Calculated properties

wurtzite GaN [P63mc], Mn on Ga's site, charge 0, spin 2, about C3v symmetry, nucleus: Ga with 4 N at 1.94 to 1.95 Å, 4.5 Å from the atom with the most spin, mean of 3 alike; HSE06 (remark: the isotropic part lacks core polarization); principal ⁶⁹Ga hyperfine value (smallest in size): 0.01 MHz; principal ⁶⁹Ga hyperfine value (middle in size): 0.03 MHz; principal ⁶⁹Ga hyperfine value (largest in size): 0.64 MHz
beta-Ga2O3, fluorine-vacancy pair (FO–VGa), charge 0, spin 1, on the Ga site with 4 O at a mean 1.84 Å and the O site with 3 Ga at a mean 1.91 Å, about C1 symmetry, nucleus: Ga with 4 O at 1.83 to 1.86 Å, 6.23 Å from the atom with the most spin; HSE06 (remark: the isotropic part lacks core polarization); principal ⁶⁹Ga hyperfine value (smallest in size): -25.3 MHz; principal ⁶⁹Ga hyperfine value (middle in size): -26.9 MHz; principal ⁶⁹Ga hyperfine value (largest in size): -27.3 MHz